First-principles data

TASK predicts that N substituting for O near the a-Al2O3/a-InGa3Zn2O8 interface (distance from interface 1 into the amorphous InGa3Zn2O8: 0.2 Å) (remark: one site in one model; one charge is only metastable; the glass itself may hold the carrier; a nearby site is lower; a lower state of another sort isn't counted; includes a wider rearrangement of the stack; an unsure charge correction; the same calculation in HSE06 missed its lab check) has a transition level above valence band of amorphous InGa3Zn2O8 (+5/+4) of -0.41 eV.

HSE06 predicts that Zn substituting for Hf near the a-HfO2/a-InGa3Zn2O8 interface (layer: amorphous HfO2, distance from interface 2: 0.9 Å, bonded atoms: 6 O) (remark: one site in one model; the glass itself may hold the carrier; includes a wider rearrangement of the stack; involves a charge at which the stack's own anions bond to each other; not converged with the cell's size; this method missed its lab check) has a transition level above valence band of amorphous InGa3Zn2O8 (+2/0) of 0.70 eV, a transition level below conduction band of amorphous InGa3Zn2O8 (+2/0) of 2.16 eV, a transition level above valence band of amorphous HfO2 (+2/0) of 0.63 eV and a transition level below conduction band of amorphous HfO2 (+2/0) of 4.93 eV.